Computed values

[ωB97M-V/SMD//B3LYP-D4 with no outer waters] aqueous-phase [Cu(NH₃)₂(H₂O)₄]2+, octahedrally coordinated, doublet spin state: Wiberg bond order of the Cu–NH3 bond = 0.27, lowest Cu–O(H2O) WBI = 0.09, highest WBI among the Cu–H2O bonds = 0.11